Calculated properties

Task: estimate the r2SCAN meta-GGA result for PdTe [R3m].
Answer: unit cell dimension a 11.19 Å, cell length c 3.770 Å, density ρ 8.548 g/cm³, ⟨dNN⟩ 2.689 Å and minimum nearest-neighbour distance 2.689 Å
Experimentally, PdTe (kotulskite, nickeline type, P63/mmc) has a density of 9.18 g/cm³.